trigonal ordered Mg0.5Cd0.5S (space group P3m1) (under uniaxial strain of -2% in the [11-20] direction) was studied in CHGNet 0.3.0 (machine-learned potential), where its energy relative to the unstrained cell equals 0.726 meV/atom and its uniaxial stress, positive in tension equals -0.465 GPa. trigonal Ru7Ir3 (space group P3m1) (+3.38% shear, axes [11-20] and [1-100]) was studied in MACE-MPA-0 (machine-learned potential), where its energy relative to the unstrained cell equals 11.88 meV/atom and its shear stress equals 7.997 GPa. orthorhombic ordered Sn0.5Si0.5O2 (space group Cmmm) ((100) biaxial strain, ε∥ = +1.6%, ε⊥ = 0) was studied in CHGNet 0.3.0+D3(BJ) (machine-learned potential), where its energy relative to the unstrained cell equals 7.872 meV/atom and its mean in-plane stress, positive in tension equals 7.441 GPa. monoclinic Ag2AsO3F (space group C2/c) (under uniaxial strain of -4.5% in the [100] direction) was studied in PBEsol, where its energy relative to the unstrained cell equals 2.594 meV/atom and its uniaxial stress, positive in tension equals -1.114 GPa. CaSn3Se2S2 (space group P4/mmm) (+1% biaxial strain in the (001) plane) was studied in PBEsol, where its energy relative to the unstrained cell equals 2.281 meV/atom and its mean in-plane stress, positive in tension equals 1.435 GPa. Within PET-OMat-S (machine-learned potential), CaCO3 (space group Pnma) (-1% biaxial strain in the (010) plane) is found to have an energy relative to the unstrained cell of 0.726 meV/atom and a mean in-plane stress, positive in tension of -0.931 GPa. Within vdW-DF-cx, an isolated sheet of indium monoselenide (biaxial in-plane strain ε = +0.5%) is found to have an energy relative to the unstrained cell of 0.326 meV/atom and a mean in-plane stress, positive in tension of 0.337 N/m. Within PBE+rVV10L, rock-salt PbSe (space group Fm-3m) (-2% biaxial strain in the (001) plane) is found to have an energy relative to the unstrained cell of 11.08 meV/atom and a mean in-plane stress, positive in tension of -3.128 GPa.